formula	space group	case	method	remark	result
m-zirconium dioxide	-	Ge incorporated on the Zr sublattice complexed with the O self-interstitial, defect charge +1, electron spin 1/2, point symmetry ~C1	DD-PBE0 on HSE06 geometries	-	total germanium spin population 0.00 electrons; total oxygen spin population 1.01 electrons; total zirconium spin population -0.01 electrons
O vacancy with added H near the interface of Hf₀.₅Zr₀.₅O₂/SiO₂ on Si(001)	-	interface 2 (first one between SiO₂ and Hf₀.₅Zr₀.₅O₂), 0.1 Å into a-Hf₀.₅Zr₀.₅O₂	HSE	one site in one model; the passivant doesn't stay bonded at the defect; its depth differs with its charge	net spin magnetic moment in charge state -1 0.00 μ_B; d_min of the H atom (bond to O, q = -1) 0.967 Å; Q(H) from IAO analysis, charge state -1 0.43 e
gaseous GaCl(OEt)	-	name: chloro(ethoxo)gallium	G0W0@ωB97X-D3(BJ)//ωB97X-D3(BJ)	not checked against measurements	binding energy of occupied level 1 counted down from the HOMO, degenerate levels counted once 8.8 eV; binding energy of occupied level 2 counted down from the HOMO, degenerate levels counted once 10.7 eV; binding energy of occupied level 3 counted down from the HOMO, degenerate levels counted once 11.0 eV; binding energy of occupied level 4 counted down from the HOMO, degenerate levels counted once 11.7 eV; binding energy of occupied level 5 counted down from the HOMO, degenerate levels counted once 11.7 eV; binding energy of occupied level 6 counted down from the HOMO, degenerate levels counted once 11.8 eV
In₂O₃ in the amorphous phase	-	In atom (neighbours O at 2.11, 2.21, 2.22, 2.23, 2.45 and 2.51 Å; H at 1.92 Å; nearest metal In at 3.33 Å; 1.92 Å from the defect) at an O vacancy with one H 3.8 Å away (charge -1; as H on metal; the missing O was bonded to 3 In; the metals nearest to the vacant site are In at 1.8 Å, In at 1.9 Å, In at 2.2 Å, In at 3.5 Å and In at 3.5 Å)	LAK on r2SCAN geometries	such values missed their lab check, which had only other elements; a learned potential made the glass; it may ionize in a larger cell; metals trap two of the electrons, and in HSE06 such forms are almost never as stable as charge +1	¹¹⁵In nuclear quadrupole coupling constant (C_Q) 211 MHz; asymmetry ηQ of the quadrupole coupling tensor 0.47
CH₃CH₂I(ad) → C₂H₅(ad) + I(ad) on Cp/Ru(0001) (Cp precoverage 1.9 × 10¹⁴ cm⁻²)	-	in-plane cell area 1.59 nm²	RPBE//rev-vdW-DF2	the clean surface's cell may differ in width; further bonds break past the saddle	transition-state destabilisation relative to the clean surface, both energies referenced to the gas (positive = less stable) 0.33 eV
amorphous GaZnO_x (Ga/Zn = 1/2)	-	Zn atom (bonded to 5 O at 1.96 to 2.19 Å), melt-quench model no. 3, without defects	r2SCAN with semicore states	such values missed their lab check; a learned potential made the glass	C_Q (e²qQ/h) of ⁶⁷Zn 13.0 MHz
monoclinic hafnia	P2₁/c	C incorporated on the O sublattice complexed with Y incorporated on the Hf sublattice, charge +2, spin 1/2, on the O site with 3 Hf at a mean 2.08 Å, about C1 symmetry, nucleus: C with 2 O at 1.37 to 1.41 Å, 2 Hf at 2.30 to 2.52 Å and 1 Y at 2.66 Å, part of the defect and with the most spin	HSE	-	isotropic ¹³C hyperfine coupling constant 82.9 MHz; b(¹³C) (where A∥ = a + 2b) 59.3 MHz; atomic spin population (Voronoi partitioning) 0.542 electrons; site-projected net spin of s character (PAW sphere) 0.021 electrons; PAW-sphere p spin population of the atom 0.293 electrons
4H-silicon carbide	P6₃mc	S incorporated on the C sublattice complexed with Ti incorporated on the Si sublattice, 4H polytype, charge +1, spin 1/2, on the quasi-cubic site of C and the quasi-cubic site of Si, about Cs symmetry, nucleus: S with 3 Si at 2.17 to 2.19 Å and 1 Ti at 2.39 Å, part of the defect, 2.39 Å from the atom with the most spin	HSE	not fully relaxed; the isotropic part lacks core polarization	smallest-magnitude principal value of the ³³S hyperfine tensor -9.59 MHz; ³³S principal hyperfine coupling constant of intermediate magnitude -10.2 MHz; ³³S principal hyperfine coupling constant of largest magnitude -10.6 MHz
hexagonal lanthana	P3̄m1	Ge incorporated on the La sublattice complexed with N incorporated on the O sublattice, charge-state-specific ground-state geometry	r²SCAN	not checked against measurements	ΔV_rel (q = +2, EF = EV) 0.5 Å3; defect relaxation volume in charge state +2 at EF = E_CBM 1.1 Å3; dE_f/dε_∥ ((001) biaxial strain, tension positive, charge state +2, EF = E_VBM) 188 meV/%; dE_f/dε for uniaxial stress ∥ [100] (ε > 0 in tension, q = +2, EF = E_VBM, min. over orientations) -44 meV/%; max ∂E_form/∂ε for [100] uniaxial stress, tension positive, maximum taken over orientations, charge state q = +2, εF = VBM 89 meV/%
reaction of H₃O⁺(aq) with the InP model cluster In(OH)₂(H₂O)-PH₂ that hydrolyzes the In–P bond	-	microsolvated by 6 additional H2O, c(etchant) = 1 mol/L, bond hydrolysis	PBE0-D3(BJ)/SMD//B3LYP-D4	this method missed its lab check; no saddle was found, so a constrained structure stands in for it; includes the metal's uptake of water; the metal may hold too few waters	Gibbs free energy change ΔG on going from the separated reactants to the second TS (In–P scission) at 25 °C 2.7 kJ mol⁻¹
first-order saddle point on the gas-phase protolysis pathway from MoCl₅ + HBr to MoBrCl₄ + HCl	-	reaction path with 2S+1 = 2	ωB97X-D3(BJ)	-	forming H–Cl bond length 1.63 Å; BO_Mayer(H–Cl) of the forming bond 0.37
amorphous mixed oxide of indium, gallium and zinc in the atomic proportions 3:2:1	-	O atom (bonded to 3 In and 1 Ga; 3.00 Å from the defect) at an O vacancy holding one H (charge +1; as H on metal; the missing O was bonded to 1 In, 2 Ga and 1 Zn; nearest metals Ga at 1.9 Å, In at 2.4 Å, Zn at 2.5 Å, Ga at 2.6 Å and Ga at 3.5 Å)	LAK on r2SCAN geometries	such values missed their lab check; a learned potential made the glass	nuclear quadrupole coupling constant C_Q of ¹⁷O 2.51 MHz
Zr₂Al₂O₇ glass	-	one Ar atom, at one cell's bottleneck, in a ring of 2 Al, 3 Zr and 5 O atoms, centred 1.29 Å from the nearest atom of the undisturbed glass, closest contact Ar to O 2.43 Å	r2SCAN+rVV10	not checked against measurements; a learned potential made the glass; bonds of the glass change; a lower path may be missing	energy barrier for permeation from the gas phase to the highest saddle point on the most favourable path through the glass 5.69 eV; percolation barrier for diffusion through the glass, measured from the deepest site 2.85 eV; permeation-barrier zero-point correction ΔE_ZPE 0.04 eV
orthorhombic NiSi (nickel monosilicide)	Pnma	defect complex of Ge_Si with off-centre C_Ni, isostructural with MnP, 96 atomic sites per supercell	PBEsol on rescaled r2SCAN geometries	not checked against measurements; may include binding to the vacancy beside C; only an order of magnitude, with no vibrational entropy	equilibrium log₁₀[c_pair/(c1 c2)] in dilute solution at 100 °C (c1 and c2 for unpaired atoms, all concentrations per host atom) 2.7; equilibrium log₁₀[c_pair/(c1 c2)] in dilute solution at 400 °C (c1 and c2 for unpaired atoms, all concentrations per host atom) 1.8
Fe	Im-3m	cleavage through a sheet of interstitial H in the (110) plane, 4.55 H per nm² or 1 per 4 primitive cells of the plane, neutral cell, cut between atomic planes 1.97 Å apart	GGA-PBEsol	-	rigid-body separation energy E_sep at a crack opening of 0.25 Å 0.444 J m⁻²; rigid-body separation energy E_sep at a crack opening of 0.45 Å 1.148 J m⁻²; rigid-body separation energy E_sep at a crack opening of 0.53 Å 1.457 J m⁻²; rigid-body separation energy E_sep at a crack opening of 0.65 Å 1.920 J m⁻²; rigid-body separation energy E_sep at a crack opening of 0.9 Å 2.805 J m⁻²; rigid-body separation energy E_sep at a crack opening of 1.4 Å 4.044 J m⁻²
gas-phase dissociative electron attachment e⁻ + AlMe2(NC4H8) → AlMe(NC4H8) + CH3⁻	-	ligand: pyrrolidino	PBE0-D3(BJ)//ωB97X-D3(BJ)	not checked against measurements	thermodynamic threshold energy at 0 K 3.50 eV
Ir(CH₂CHCH₂)₂* + O* -> Ir(CH₂CHCH₂)(CH₂CHCH)* + OH* on Ir (111)	-	-	rev-vdW-DF2	this method missed its lab check	energy barrier measured from the isolated adsorbed reactants 1.13 eV
decomposition of chemisorbed or physisorbed CH₃Br to surface-bound CH₃ and Br on Hf/N-terminated HfN(100)	-	-	harmonic transition-state theory on RPBE//rev-vdW-DF2	no saddle, as the path falls straight to the products; a reactant or product has no intact minimum	log10(k_rev/s⁻¹) at 300 °C, per site at unit coverages -12.0
association complex formed by Nb(CH₃)F₄ and Al(CH₃)₃ in the gas phase before they exchange ligands to yield Nb(CH₃)₂F₃ and Al(CH₃)₂F	-	2S+1 = 1	ωB97X-D3(BJ)	-	Nb–F separation for the bond that undergoes scission in the reaction 1.95 Å; niobium-fluorine bond order from Mayer analysis for the bond that the reaction breaks 0.62; Al–C separation for the bond that undergoes scission in the reaction 1.98 Å; aluminum-carbon bond order from Mayer analysis for the bond that the reaction breaks 1.02; Nb–C distance (bond formed in the reaction) 3.71 Å; Nb-C MBO (bond formed on reaction) 0.04
amorphous mixed oxide of indium, gallium and zinc in the atomic proportions 3:1:1	-	O atom (bonded to 2 In and 2 Zn; 2.75 Å from the defect) at interstitial H (charge +1; as a hydroxyl; nearest metals In at 2.5 Å, Ga at 2.6 Å, In at 2.7 Å, In at 2.7 Å and In at 2.7 Å)	HSE06 on r2SCAN geometries	such values missed their lab check; a learned potential made the glass	nuclear quadrupole coupling constant C_Q of ¹⁷O 3.10 MHz
Pd_Ti in a-Ti₃₈B₂₅N₃₇	-	mean across local environments, one per site	PBEsol on r2SCAN geometries	not checked against measurements; a learned potential made the glass; some hops differ from the host atom's; sites were chosen for an easy hop of the host's atom	binding energy with an adjacent titanium vacancy, positive when binding is favorable -0.19 eV; ΔEa vs Ti self-diffusion, vacancy hop (barrier difference − binding) -0.06 eV
wurtzite GaN	P63mc	Li on Ga's site next to Mg on Ga's site, charge -1, C1 but nearly Cs symmetry, local vibrational mode: the 4th highest of 5, in a phonon gap	r²SCAN	-	angle between the c axis and the displacement of the defect Li atom 74 deg
alpha-aluminum oxide	R3̄c	Mg incorporated on the Al sublattice, charge +1, spin 1, about C1 symmetry, nucleus: O with 4 Al at 1.88 to 2.04 Å, 7.21 Å from the atom with the most spin	r2SCAN on HSE06 geometries	-	electric quadrupole interaction constant eQV_zz/h of O-17 -1.45 MHz; atomic spin population (Voronoi partitioning) 0.193 electrons
wurtzite Al₀.₆₇Sc₀.₃₃N(0001) film sandwiched between Ti-terminated TiN(111) electrodes under short-circuit conditions	-	8 cation planes thick, ordered alloy with zigzag chains of the rarer cation, rock-salt TiN strained to fit the film, abrupt single-domain model, polarized from bottom to top, with one N vacancy in the layer of cation plane 2 from the bottom, one per 55 Å², neutral cell	RPBE on r2SCAN+rVV10 geometries	not checked against measurements; the electrode is strained by up to 5.6%	uncorrected E_vac relative to N₂ at 0 K 3.81 eV
adsorbed CH₂CCH₂ on the Ni-terminated δ-phase Ni₂Si(100) slab (lattice parameters b < a < c) with a preadsorbed Cl coverage of 1.9 nm⁻²	-	in-plane cell area 1.05 nm²	RPBE//rev-vdW-DF2	the same calculation in rev-vdW-DF2 missed its lab check on clean surfaces; the layer rearranges into a higher form than its reference, and a lower one may exist	ΔE_ads (negative for stable adsorption) -0.56 eV; adsorption energy penalty vs. the clean surface (positive = weaker binding) 0.32 eV
HfZrO₄ (HZO)	Pc	S incorporated on the O sublattice, O position, neighbour shell 2 Hf + 1 Zr averaging 2.11 Å, spin moment 1 μB at q = +3, 0 μB at q = +2, metastable at q = +3	HSE	one charge is never the lowest (negative U); the host also self-traps holes; such energies were too low in their lab check	optical ionization energy (vertical) for hole detrapping from charge +3 1.79 eV
the second transition state in the aqueous oxidation of the Si-H bond of SiF3-H by H2SO5	-	3 further explicit waters, etchant at 1 mol/L, its parts already together, multistep oxidation; at this point: H-O forms, Si-H breaks, O-O breaks and H transfer	B3LYP-D4/C-PCM	-	Si-H bond distance (bond to the leaving group) 1.555 Å; imaginary frequency magnitude 587 cm-1
F on O's site in amorphous Ga-Zn oxide (Ga:Zn = 5:1)	-	at an O site originally bonded to Ga at 1.81 Å, Ga at 1.87 Å, Ga at 1.96 Å, Fermi level at the conduction band minimum, against ½F2 and ½O2	HSE	a learned potential made the glass; not checked against measurements; one site in one model	energy required to form the defect in charge state +1 -0.21 eV
clean Cu(111)	-	C atom (bonded to 3 H and O; one of 4 alike) of intact adsorbed Ge(OMe)4, surface coverage 1.14 nm⁻²	PBEsol ΔSCF on r2SCAN+rVV10 geometries	its lab check passed, but had no case like this; at best metastable, as a reacted form is lower; the hole is probably overscreened in this small cell; a charge-transfer final state, so the main line may lie higher	C 1s core-level binding energy (CLBE, Fermi-level reference, aligned to one measured peak) 286.07 eV
the first intermediate in the aqueous cleavage of the Si-O bond of Si(NH2)(OH)2-OSiH3 (a cluster model of silicon oxynitride) by two HF	-	3 further explicit waters, etchant at 1 mol/L, its parts already together, associative path; at this point: adduct	ωB97M-V/SMD//B3LYP-D4	-	Wiberg bond order (WBO) of the silicon–oxygen bond to the leaving group 0.68; intrinsic atomic orbital (IAO) charge on the Si center 1.91 e; leaving O atom charge (IAO) -1.03 e; Wiberg bond order (WBO) of the new silicon–fluorine bond 0.51
the reaction AlH2(CH3O)* → AlH2* + CH3O* on Al-terminated D023-ZrAl3(110)	-	-	RPBE//rev-vdW-DF2	this method puts whole depositions too far uphill	ΔrE for separately adsorbed species 0.24 eV
bare AlN(10-10)	-	surface Al atom (bonded to 3 N, and to Co of the adsorbate; level with the adsorbate-free surface's top heavy atom) beside intact adsorbed CoCp(CO)2, coverage 1.08 per nm²	HSE06 ΔSCF on r2SCAN+rVV10 geometries	its lab check passed, but had no case like this; its calibration, in a metal, may not carry over	EB(Al 2p3/2) (adsorbate-free surface E_vac = 0, calibrated to one experimental line) 77.77 eV